Simulation summary

[DFT-r2SCAN] BaLa2PtO5 (space group P4/mbm, no. 127), at 300 K: third-order force as a percentage of the second-order force for classical thermal displacements = 16, percentage contribution of four-phonon processes to the scattering of heat-carrying phonons = 11, percentage of κ_lat carried by phonon coherences = 17
[HSE06 with spin–orbit coupling] MoO3 (space group P4/nmm, no. 129), holes: S at carrier concentration 1e+18 cm⁻³ and T = 300 K = 650 μV/K, S at carrier concentration 1e+19 cm⁻³ and T = 300 K = 452 μV/K, S at carrier concentration 1e+20 cm⁻³ and T = 300 K = 253 μV/K, S at carrier concentration 1e+21 cm⁻³ and T = 300 K = 70 μV/K
[r2SCAN+rVV10 and r2SCAN] Ag2ZnI4 (space group Pmn21, no. 31) (remark: signs depend on the cell's orientation): piezoelectric polarisation per unit strain, e15 = 0.11 C/m2, piezoelectric polarisation per unit strain, e24 = 0.12 C/m2, piezoelectric polarisation per unit strain, e31 = 0.16 C/m2, piezoelectric polarisation per unit strain, e32 = 0.12 C/m2, piezoelectric polarisation per unit strain, e33 = -0.17 C/m2
[r2SCAN+rVV10] InCl (space group Cmcm, no. 63): spontaneous polarization = 0.0 μC/cm2
[DFT-r2SCAN] Heusler Fe2VAl: Fe-projected mean phonon frequency = 265 cm-1, V-projected mean phonon frequency = 267 cm-1, Al-projected mean phonon frequency = 364 cm-1
[DFT-r2SCAN] SrTe3O8 (space group P42/m, no. 84) (remark: without LO-TO splitting): ω_max(Γ) = 726 cm-1
[DFT-r2SCAN] 4H-SiC (space group P63mc, no. 186): root-mean-square displacement of Si along one axis at 0 K = 0.039 angstrom, root-mean-square displacement of C along one axis at 0 K = 0.047 angstrom
[HSE06 with spin–orbit coupling] orthorhombic CaCl2 (space group Pnnm, no. 58), holes: S at carrier concentration 1e+18 cm⁻³ and T = 300 K = 676 μV/K, S at carrier concentration 1e+19 cm⁻³ and T = 300 K = 480 μV/K, S at carrier concentration 1e+20 cm⁻³ and T = 300 K = 299 μV/K, S at carrier concentration 1e+21 cm⁻³ and T = 300 K = 163 μV/K
[r2SCAN with spin–orbit coupling] AuScSnTe3 (space group P21/m, no. 11), holes (remark: The undoped crystal's own electrons and holes change the coefficient by 10 μV/K or more up to 10¹⁹ per cm³ at 600 K and up to 10²⁰ at 900 K, and the second set's often at heavier doping and lower temperature too. Those values hang on the gap, and on giving electrons and holes the same relaxation time. r2SCAN usually makes a gap too narrow. HSE06 gives these bands a gap of 0.54 eV): S at carrier concentration 1e+18 cm⁻³ and T = 600 K = 96 μV/K, S at carrier concentration 1e+19 cm⁻³ and T = 600 K = 270 μV/K, S at carrier concentration 1e+20 cm⁻³ and T = 600 K = 197 μV/K, S at carrier concentration 1e+21 cm⁻³ and T = 600 K = 45 μV/K
[r2SCAN with spin–orbit coupling] BaBi4O6Br2 (space group I4/mmm, no. 139) (remark: The undoped crystal's own electrons and holes change the coefficient by 10 μV/K or more up to 10²¹ per cm³ at 300 K, up to 10²¹ at 600 K and up to 10²¹ at 900 K, and the second set's often at heavier doping and lower temperature too. Those values, of which some even have their sign reversed, hang on the overlap, and on giving electrons and holes the same relaxation time. r2SCAN can close a real gap. HSE06 gives these bands a gap of 0.05 eV): intrinsic carrier concentration at 300 K = 3.2e+20 cm⁻³, intrinsic carrier concentration at 600 K = 3.6e+20 cm⁻³, intrinsic carrier concentration at 900 K = 4.3e+20 cm⁻³
[DFT-r2SCAN] Ca3BCNCl2 (space group Pnma, no. 62): volume = 18.6 Å3/atom
[DFT-r2SCAN] La6Sb4O12Te3 (space group Fd-3m): root-mean-square displacement of La along one axis at 298 K = 0.079 angstrom, root-mean-square displacement of Sb along one axis at 298 K = 0.080 angstrom, root-mean-square displacement of O along one axis at 298 K = 0.091 angstrom, root-mean-square displacement of Te along one axis at 298 K = 0.109 angstrom
[r2SCAN+rVV10] Ag(NO3)2 (space group P21/c, no. 14): DOS-weighted average phonon frequency ωav = 540 cm-1, Debye temperature θD from the average phonon frequency = 1036 K, largest frequency gap in the phonon band structure = 392 cm-1, ZPE = 100.4 meV/atom, constant-volume specific heat capacity at 298 K = 0.606 J/(g K)
[r2SCAN with spin–orbit coupling] RhSi (space group P21/c, no. 14), holes (remark: The undoped crystal's own electrons and holes change the coefficient by 10 μV/K or more up to 10²⁰ per cm³ at 300 K, up to 10²¹ at 600 K and up to 10²¹ at 900 K, and the second set's often at heavier doping and lower temperature too. Those values, of which some even have their sign reversed, hang on the overlap, and on giving electrons and holes the same relaxation time. HSE06 gives these bands no gap): S at carrier concentration 1e+18 cm⁻³ and T = 300 K = -4 μV/K, S at carrier concentration 1e+19 cm⁻³ and T = 300 K = -4 μV/K, S at carrier concentration 1e+20 cm⁻³ and T = 300 K = -2 μV/K, S at carrier concentration 1e+21 cm⁻³ and T = 300 K = 19 μV/K
[DFT-r2SCAN] ordered In0.5Al0.5BO3 (space group R-3, no. 148), at 300 K: phonon frequency at 50% of cumulative κ_lat (grain size 100 nm) = 129 cm-1, phonon frequency at 90% of cumulative κ_lat (grain size 100 nm) = 353 cm-1
[DFT-r2SCAN] Cu3NbSeS3 (space group R3m, no. 160): longitudinal piezoelectric e constant maximised over direction = 0.14 C/m2, largest longitudinal piezoelectric modulus d = 3.2 pC/N, max. piezo charge constant d (shear mode) = 5.5 pC/N, abs(dh) = 0.6 pC/N, largest longitudinal piezoelectric voltage constant = 53.1 mV m/N, maximum k_t² = 0.4 %